Formula; Symmetry; Method; Remark; ΔE_f [eV atom⁻¹]
MgZnS2; Cm; HSE06; doubtful: it includes the strain energy of another functional's geometry; -1.24